Calculated properties

[transition-state theory on ωB97M-V//r²SCAN+rVV10] amorphous Si3N4 with 4.3 NH2 and 4.3 NH per nm², reaction [C2H3O2]* + Ru(chd)(CO)3 → [C2H3O2]Ru(chd)(CO)2* + CO (Ru(chd)(CO)3 = tricarbonyl(1,3-cyclohexadiene)ruthenium) at a full inhibitor layer of acetic acid (bound by AcOH + NH2* → C2H3O2* + NH3; 4.3 per nm²), less one molecule per cell,, 1.16 nm² cell, gas at 10 Pa (remark: not checked against measurements; from a constrained structure, not a true saddle; its edge-sharing tetrahedra may be unusually reactive; one patch of a glass that a learned potential made; the slab has a lower form; with estimated vibrations): lg(k/s⁻¹) for the reaction starting from the adsorbed state, 250 °C = -5.2
[transition-state theory on optB88-vdW//r²SCAN+rVV10] amorphous SiO2 surface with an OH density of 4.1 nm⁻², reaction O-[C4H12NSi]* + HfCpCl3 → O-Hf(C5H5)Cl2* + [C4H12NSi]Cl (HfCpCl3 = trichloro(cyclopentadienyl)hafnium) at a full inhibitor layer of bis(dimethylamino)dimethylsilane (bound by SiMe2(NMe2)2 + H* → SiC4H12N* + C2H7N; 2.1 per nm²), less one molecule per cell,, cell footprint 1.45 nm², gas pressure set to 10 Pa (remark: not checked against measurements; one patch of a glass that a learned potential made; the reference layer relaxed to a lower form; the slab has a lower form; with estimated vibrations): lg(k/s⁻¹) for the reaction starting from the adsorbed state, 250 °C = -4.1
[transition-state theory on rev-vdW-DF2//r²SCAN+rVV10] bare Ru(0001), reaction Ta(NMe2)5 → Ta(NMe2)4* + NMe2* (Ta(NMe2)5 = pentakis(dimethylamido)tantalum) at a full inhibitor layer of aniline (bound by aniline → C6H6N* + ½ H2; 1.9 per nm²), less one molecule per cell,, 1.57 nm² cell, gas at 10 Pa (remark: not checked against measurements; an unconfirmed saddle; with estimated vibrations): lg(k/s⁻¹) for the reaction starting from the adsorbed state, 250 °C = 2.0
[transition-state theory on optB88-vdW//r²SCAN+rVV10] amorphous HfO2 with 6.7 OH per nm², reaction O-[C3H9Si]* + HfCp2Cl2 → O-Hf(C5H5)2Cl* + [C3H9Si]Cl (HfCp2Cl2 = dichlorobis(cyclopentadienyl)hafnium) at a full inhibitor layer of (dimethylamino)trimethylsilane (bound by SiMe3(NMe2) + H* → SiC3H9* + C2H7N; 2.5 per nm²), less one molecule per cell,, 1.19 nm² cell, gas at 10 Pa (remark: not checked against measurements; one patch of a glass that a learned potential made; with estimated vibrations): lg(k/s⁻¹) for the reaction starting from the adsorbed state, 250 °C = -13.5
[transition-state theory on rev-vdW-DF2//r²SCAN+rVV10] bare Cu(111), reaction Hf(NMe2)4 → Hf(NMe2)3* + NMe2* (Hf(NMe2)4 = tetrakis(dimethylamido)hafnium) at a full inhibitor layer of 1,3-dimethylimidazol-2-ylidene (bound by IMe → C5H7N2* + ½ H2; 3.4 per nm²), less one molecule per cell,, 1.48 nm² cell, gas at 10 Pa (remark: not checked against measurements; the inhibitors move aside, over an unknown barrier; with estimated vibrations): lg(k/s⁻¹) for the reaction starting from the adsorbed state, 250 °C = -16.4
[transition-state theory on rev-vdW-DF2//r²SCAN+rVV10] amorphous Al2O3 with 7.2 OH per nm², reaction O-[C4H12NSi]* + WF6 → O-WF5* + [C4H12NSi]F at a full inhibitor layer of bis(dimethylamino)dimethylsilane (bound by SiMe2(NMe2)2 + H* → SiC4H12N* + C2H7N; 1.8 per nm²), 1.11 nm² cell, gas at 10 Pa (remark: not checked against measurements; an unconfirmed saddle; one patch of a glass that a learned potential made; the slab has a lower form; with estimated vibrations): lg(k/s⁻¹) for the reaction starting from the adsorbed state, 400 °C = 1.0